DFT results

| compound | space group | method | ρ_calc [g cm⁻³] | formation energy with respect to competing phases [meV atom⁻¹] | cohesive energy [eV/atom] | total DOS at the Fermi energy [per eV per atom] |
|---|---|---|---|---|---|---|
| Ca₂PtZn | Pmc2₁, orthorhombic | r²SCAN | 5.82 | 2 | 3.54 | 0.50 |